First-principles data

Q: What does RPBE give for Ni at the Σ19 (116)[1-10] STGB in bcc Mo (one solute atom per 0.61 nm²) (remark: only its sign in r2SCAN was checked against measurements)?
A: The Rice-Wang change in work of separation per solute atom, solute left in its as-cleaved position (negative if embrittling) is -0.05 eV.

Task: estimate the ωB97M-V/C-PCM//B3LYP-D4 result for the aqueous reaction of HCl with Zr(OH)3-NHZr(OH)3 (a model cluster for the oxidised surface of zirconium nitride) that breaks the Zr–N bond (3 further explicit waters, etchant at 1 mol/L, its parts already together, a path on which the metal first binds the new group) (remark: this method missed its lab check; rough, as its top isn't a saddle; the metal has fewer neighbors than in many solids, so may react far more easily than its film; the metal may hold too few waters; ωB97M-V's barriers on metals are below measured ones; forms with a further bridge, which can be much lower, were left out).
Answer: Gibbs free energy of activation ΔG‡ at 25 °C for the greatest climb from the reactants or any previously reached minimum 85.0 kJ/mol and lg(k/s⁻¹) per bond from Eyring theory at 25 °C and c(preassociated etchant) = 1 mol/L -2.1

Task: estimate the ωB97X-D3(BJ) result for the gas-phase abstraction Ru(cymene)(tmm) + H → Ru(cyclo[C(CH(CH2)(CH3))CHCHC(CH3)CHCH])(tmm) + H2 (cymene: p-cymene, tmm: trimethylenemethane).
Answer: entropy of the doublet transition state relative to the separated reactants at 298 K and 1 bar -96.4 J/(mol K) and ZPE(TS) − ΣZPE(isolated reactants) for the doublet path -6.6 kJ/mol

Task: estimate the ωB97M-V with measured sublimation enthalpies result for the reaction Rh(CH2CHCH2)(CO)2(g) + 3/2 HCOOH(g) → Rh(s) + 3/2 CO2(g) + 3/2 C2H2(g) + 2 CO(g) + 5/2 H2(g) (remark: this method missed its lab check).
Answer: reaction enthalpy ΔH at T = 298 K 2.95 eV

Task: estimate the rev-vdW-DF2 result for Hf(NH)I on the Hf/N-terminated (100) surface of HfN (remark: the program warned about an electronic state).
Answer: minimum bond length from adsorbed-species hafnium to surface nitrogen 2.07 Å, shortest adsorbate-surface Hf-Hf bond length 3.05 Å, minimum bond length from adsorbed-species iodine to surface hafnium 3.09 Å, minimum bond length from adsorbed-species nitrogen to surface hafnium 2.13 Å, r(Hf–I) within the adsorbate 2.88 Å and r(Hf–N) within the adsorbate 1.98 Å

Task: estimate the LC-ωPBE-D3(BJ)/SMD//B3LYP-D4 result for the aqueous cleavage of the B-N bond of B(NH2)(OH)-NHB(NH2)2 (a cluster model of boron nitride) by acid hydrolysis with H3O⁺ (3 further explicit waters, etchant at 1 mol/L, an alternative to the lowest path found, associative path) (remark: this method missed its lab check).
Answer: Gibbs free energy of activation ΔG‡ at 25 °C for the greatest climb from the reactants or any previously reached minimum 47.7 kJ/mol

Task: estimate the r2SCAN+rVV10 result for an unsupported (110) nanosheet comprising 8 cationic layers of orthorhombic Pca21-ZrO2 (polar axis c, with 3 × (O replaced by 2 F) on each face per 37 Å² cell) (remark: the same calculation in HSE06 missed its lab check; it may have no barrier to the lower form; only metastable; the k-mesh can miss a band edge).
Answer: IP (bulk VBM, higher-vacuum-level side) 9.63 eV and ionisation potential from the bulk valence band maximum at the lower-vacuum-level face 9.51 eV

Q: What does BEEF-vdW on rev-vdW-DF2 geometries give for an ordered monolayer of the thiol C4H10S (R-SH → RS* + ½ H2, R = butyl) on bare Au(111) substrate (3.92 molecules per nm², 2 per cell) (remark: this kind of calculation missed its lab check; without the metal adatoms that real thiolates bind; such changes were mostly too negative; without the herringbone reconstruction)?
A: The work function shift ΔΦ on coating is -1.12 eV.

Task: estimate the scalar-relativistic Hartree-Fock result for the Mn–Rb pair (neutral atoms, isolated) (lowest electronic state found, relative to the separate atoms) (remark: not checked against measurements).
Answer: E_int at R = 0.6 Å 877.1 eV, E_int at R = 0.7 Å 522.5 eV, E_int at R = 0.8 Å 316.0 eV, E_int at R = 0.9 Å 195.5 eV, E_int at R = 1 Å 127.0 eV and E_int at R = 1.1 Å 84.49 eV

Q: What does r2SCAN ΔSCF on r2SCAN+rVV10 geometries give for a C atom (bonded to 3 H and N; one of 4 alike) of intact adsorbed SiMe2(NMe2)2 on bare CoSi2(111), ending in a Si-Co-Si trilayer (coverage 0.91 per nm²) (remark: its lab check passed, but had no case like this; the hole is probably overscreened in this small cell)?
A: The C 1s core-electron binding energy (CEBE) from EF on a scale anchored to one measured line is 285.89 eV.

Q: What does r2SCAN+rVV10 give for the removal of one surface atom as Ni(g) on bare Ni(100) following nitrogen adsorption, 1.0 × 10¹⁴ cm⁻² N added (0.96 nm² cell) (remark: not checked against measurements; an upper bound; its electronic state is in doubt)?
A: The removal energy at the easiest site found, with any ligands taken from the surface is 5.70 eV.

Task: estimate the rev-vdW-DF2 result for the surface reaction CH3N(CH3)CH2CHN(CH3)CH3_ads → CH3N(CH3)CH2CHN(CH2)CH3_ads + H_ads on CoAl(110), Al/Co termination.
Answer: C–H distance in the transition state, breaking bond 1.49 Å, imaginary frequency of the transition state (magnitude, rigid slab) 789 cm^-1, q_Bader(ads) at the TS -0.87 e and zero-point energy correction to the forward activation energy -0.13 eV

Q: What does rev-vdW-DF2//r2SCAN+rVV10 give for the reaction SiH2Cl2(g) + Cl* → H* + SiHCl3(g) (exchange with a surface group; the two bonds swap partners) at a surface Ge atom on Ge(111) surface with Cl termination (1.25 nm² cell) (remark: not checked against measurements)?
A: The energy barrier measured from the adsorbed state is 1.77 eV, the apparent activation energy (TS relative to the separated reactants) is 1.55 eV, the Eb,rev referenced to the adsorbed products is 2.09 eV and the overall energy barrier including desorption (largest rise from any state to a later one) is 1.77 eV.

Q: What does RPBE//rev-vdW-DF2 give for the reaction [CH3][N]1[Si]2[N]([CH3])[C]12[CH3]* → cyclo[C(CH3)(NCH3)N(CH3)Si]* on Ir(111) (remark: not checked against measurements)?
A: The reaction energy with each species adsorbed separately is 1.34 eV.

Q: What does ωB97M-V//ωB97X-D3(BJ) give for the gas-phase dissociation MgCl(SMe)⁺ → Mg(SMe) + Cl⁺ (remark: not checked against measurements)?
A: The E_diss at 0 K is 9.02 eV.

Task: estimate the HSE06 on r2SCAN geometries result for an O atom (bonded to 3 Ga; 3.60 Å from the defect) at an O vacancy holding one H (charge +1; as H on metal; the missing O was bonded to 4 Ga; nearest metals Ga at 1.8 Å, Ga at 2.0 Å, Ga at 2.2 Å, Ga at 2.2 Å and Ga at 3.3 Å) in amorphous indium-gallium oxide (1:2 In:Ga) (remark: such values missed their lab check; a learned potential made the glass).
Answer: NQCC C_Q for ¹⁷O 6.24 MHz

Task: estimate the DFT-r2SCAN result for a Zn atom (bonded to 4 O; 3.61 Å from the defect) at interstitial H (charge -1; as a hydroxyl; nearest metals Zn at 2.5 Å, Zn at 2.7 Å, Zn at 2.8 Å, Ga at 2.9 Å and Ga at 3.0 Å) in amorphous gallium-zinc oxide (1:2 Ga:Zn) (remark: such values missed their lab check; a learned potential made the glass; it may ionize in a larger cell; metals trap two of the electrons, and in HSE06 such forms are almost never as stable as charge +1).
Answer: ⁶⁷Zn C_Q -17.6 MHz and electric field gradient asymmetry parameter 0.41

Task: estimate the r2SCAN-D4//ωB97X-D3(BJ) result for the gas-phase dissociative ionization e⁻ + CuCl(C2Me2) → Cu(C2Me2) + Cl⁺ + 2 e⁻ (C2Me2: 2-butyne) (remark: not checked against measurements).
Answer: thermochemical onset at 0 K 18.20 eV

Task: estimate the r2SCAN + T-matrix and Boltzmann transport result for lithium at the hafnium position (Li_Hf) in monoclinic HfO2 (space group P2_1/c) (charge -3, no free-carrier scattering, averaged over directions) (remark: this method missed its lab check on dopants that give free carriers; the defect's scattering is probably a little low; the host's anharmonic force constants fit less well than usual; rough, as an atom is too loosely held to be harmonic).
Answer: defect density threshold for 10% suppression of κph at room temperature 2.4e+19 per cm³ and defect density threshold for 50% suppression of κph at room temperature 3.3e+20 per cm³

Task: estimate the ωB97M-V//ωB97X-D3(BJ) result for gaseous TaCl5(SMe2) (name: pentachloro(dimethyl sulfide)tantalum) (remark: not checked against measurements; DFT may falsely share the charge between the ion's pieces).
Answer: adiabatic ionization energy (cation is a weakly bound complex of fragments) 8.95 eV

Task: estimate the harmonic transition-state theory on r2SCAN+rVV10//rev-vdW-DF2 result for the reaction Ta(N(CH3)2)3(NH)* → Ta(N(CH3)2)3* + NH* on N-terminated ε-TaN(10-11) (remark: the same calculation in rev-vdW-DF2 missed its lab check on barriers; the saddle has no imaginary mode on a rigid slab).
Answer: lg(k_fwd/s⁻¹) at 200 °C 0.7, lg(k_fwd/s⁻¹) at 300 °C 2.8, lg(k_fwd/s⁻¹) at 400 °C 4.2 and log10 of the reverse rate constant in s⁻¹ at 300 °C, per site at unit coverages 3.3

Q: What does DFT-r2SCAN give for Ni on Os's site at the I2 stacking fault on (0001) in hexagonal Os (space group P6_3/mmc) (remark: this method missed its lab check; the reference site may not be converged)?
A: The change in fault energy per 1% of sites, estimated for a dilute random solid solution is -18.1 mJ/m².

Task: estimate the DFT-HSE06 result for tetragonal CaIrSi3 (space group I4mm) (r2SCAN structure).
Answer: a-axis ρ₀λ figure of merit in the constant-mean-free-path approximation 17.5 ×10⁻¹⁶ Ω m², ρ₀λ product along c (constant mean free path approximation) 13.7 ×10⁻¹⁶ Ω m² and ratio λ/⟨σ⟩ of mean free path to direction-averaged conductivity (constant λ) 16.0 ×10⁻¹⁶ Ω m²

Task: estimate the DFT-r2SCAN result for an O atom (bonded to 2 Ga and 1 Zn at 1.84 to 1.92 Å) (the lower in coupling of 2 such) in amorphous In-Ga-Zn-O (In:Ga:Zn = 1:3:2) (defect-free, quenched sample 5) (remark: such values missed their lab check; a learned potential made the glass).
Answer: NQCC C_Q for ¹⁷O 4.77 MHz and electric field gradient asymmetry parameter 0.33